DFT results

[r2SCAN] zinc gallium oxide spinel: formation energy = -2.01 eV/atom
[HSE06] zinc blende gallium monoarsenide, Se atom occupying an As lattice site adjacent to a C atom occupying an As lattice site: binding energy (positive if they attract) (C_As(-1) + Se_As(+1) → C_As–Se_As(0)) = 0.32 eV
[r2SCAN] Mn2GeS4 in Pnma, (010) surface, ending in half a plane of Mn over S: outer atoms move out from slab middle (Mn) = -0.30 Å
[r2SCAN] ordered In0.25Al0.75N in Cm, neutral missing N atom, under N-rich growth conditions, 2a site at x = 0.42, y = 0, z = 0.73: unrelaxed formation energy = 3.77 eV
[r²SCAN+U] NiPtF6 in R-3, (0001)-oriented surface, terminated by half a layer of Ni, with 3 F beneath: surface energy = 0.82 J/m2
[r2SCAN] Ni3Ge0.75Fe0.25 in Pm-3m, disordered solid solution: mean sizes of spin moments in atomic spheres (Ni) = 0.35 μB, mean sizes of spin moments in atomic spheres (Fe) = 3.27 μB
[r2SCAN] YBCO-124 (Ba2YCu4O8), (010) surface, ending in Ba over O: work function = 2.19 eV
[r2SCAN] 4H-carborundum in P6_3mc, vanadium diffusing interstitially, 2+ charge state, unpaired electrons: 3: migration barrier (within the (0 0 1) plane) = 3.33 eV, upper bound on the migration barrier (in all three dimensions) = 4.13 eV